DFT results

Compound	System	Theory	Remark	Solute binding energy at the most stable site relative to a substitutional site in bulk CuAl2, negative if bound [eV]
S substituting for Al at the (112)[1-10] symmetric tilt grain boundary in θ-CuAl2	one solute atom per 0.83 nm²	PBEsol	not checked against measurements	-0.42